HISS predicts that the SrMg2Rh2 (100) surface in P4/mbm (7.8 Å film) has a calculated energy band gap of 0.00 eV.